Calculated properties

Crystal & System & Method & Remark & Smallest Mn-Mn separation within the cluster [Å] & Shortest bond length to surface Si [Å] & Cluster charge by Bader (QTAIM) partitioning [e] & Cluster net spin magnetic moment from Hirshfeld analysis [Bohr magnetons] & Cluster/support interaction energy with the isolated cluster kept at its adsorbed geometry (positive for attraction) [eV] \\
\hline
Mn_5 adsorbed on C54-phase TiSi$_2$(001), clean surface & most stable three-dimensional or standing geometry & r2SCAN+rVV10 & the thin slab distorts; the surface is metastable, as it has a lower form & 2.63 & 2.44 & 0.48 & 11.5 & 9.35 \\